compound, system, method, remark, result
C(0001) (graphite), "one impact of a neutral 5 eV Ar atom, 60° off-normal incidence, aimed along a line 1.42 Å from one top-layer C atom and 1.17 Å from another, substrate temperature 0 K", r2SCAN molecular dynamics, "one trajectory, not a mean", largest depth attained by Ar along the inward normal from the uppermost host atom (negative above it) -2.25 Å; minimum over time of the distance from the projectile to the nearest C atom 2.58 Å
rearranged form of amorphous SiO2 with F, "one impact of a neutral 15 eV Ar atom, incident along the normal, on a line that passes 0.56 Å from F 1.4 Å below the top and 0.92 Å from Si 2.3 Å below the top, slab at 0 K", r2SCAN molecular dynamics, "one trajectory, not a mean; a learned potential made the glass", largest depth attained by Ar along the inward normal from the uppermost host atom (negative above it) 1.11 Å; minimum over time of the distance from the projectile to the nearest F atom 1.75 Å; minimum over time of the distance from the projectile to the nearest O atom 2.33 Å; minimum over time of the distance from the projectile to the nearest Si atom 2.09 Å
"Br/Si(100)-(2×1) (two Br per dimer, one on each atom)", "one impact of a neutral 15 eV Ar atom, incident along the normal, aimed at a point 0.1 Å from the middle of the widest gap between the top atoms, on a line that passes 1.90 Å from Si 1.2 Å below the top and 0.15 Å from Si 2.5 Å below the top, slab at 0 K", r2SCAN molecular dynamics, "one trajectory, not a mean", largest depth attained by Ar along the inward normal from the uppermost host atom (negative above it) 1.15 Å; minimum over time of the distance from the projectile to the nearest Br atom 2.64 Å; minimum over time of the distance from the projectile to the nearest Si atom 1.86 Å
"initially bare Cu(111), after adding 9.1 Cl per nm²", "one impact of a neutral 25 eV Ar atom, incident along the normal, on a line that passes 0.30 Å from Cu 0.5 Å below the top and 1.30 Å from Cu 2.5 Å below the top, slab at 0 K", r2SCAN molecular dynamics, "one trajectory, not a mean", largest depth attained by Ar along the inward normal from the uppermost host atom (negative above it) -0.70 Å; minimum over time of the distance from the projectile to the nearest Cl atom 2.66 Å; minimum over time of the distance from the projectile to the nearest Cu atom 1.39 Å; largest recoil energy imparted to any one copper atom of the target 17.66 eV; largest recoil energy imparted to any one chlorine atom of the target 0.25 eV